With r²SCAN, we obtain for rhodium incorporated on the hafnium sublattice (RhHf) in tetragonal SrHfO3 (1 out of 6) an a-axis lattice constant of 5.691 Å, a lattice parameter c of 8.220 Å, a mean dopant–neighbour distance over the 6 closest atoms of 2.000 Å and a volume change per atom of -2.029 %.